DFT results

DFT-r2SCAN gives an O atom (bonded to 1 In and 3 Zn; 3.12 Å from the defect) at interstitial H (charge -1; as H on metal; nearest metals Zn at 1.6 Å, In at 2.1 Å, Zn at 2.6 Å, Zn at 3.2 Å and Zn at 3.2 Å) in amorphous In-Zn-O with In:Zn = 1:5 (remark: not checked against measurements; a learned potential made the glass; usually not the lowest form at this charge; without the cell's charged background, about 0.2 eV higher per unit of positive charge; with the core hole its sign may differ) an initial-state ΔBE(O 1s) vs. the O mean in the defect-free film of 0.13 eV and a ΔE_B(O 1s, initial state) with respect to the same site in the defect-free cell of -0.04 eV.
r2SCAN-D4/SMD//B3LYP-D4 gives the Si-Si bond-breaking attack of HF2⁻(aq) on the SiH2(OH)-SiH2OH cluster model of silicon (3 further explicit waters, etchant at 1 mol/L, associative path) (remark: this method missed its lab check) a reactant-complex free energy at 25 °C, referenced to the free reactants of 3.7 kJ/mol, a relative Gibbs free energy of TS1 (Si-F bond forming and 2 H transfers, 25 °C, separated reactants set to zero) of 34.4 kJ/mol, a Gibbs free energy of the first intermediate (adduct) relative to the separated reactants at 25 °C of 22.4 kJ/mol, a relative Gibbs energy of TS2 (Si-Si cleavage, 25 °C, separated reactants = 0) of 62.7 kJ/mol, a ΔG(separated reactants → Int2) at 25 °C, with the bond cleaved and a new substituent on the central atom of 45.4 kJ/mol and a product-complex free energy at 25 °C, referenced to the free reactants of -126.6 kJ/mol.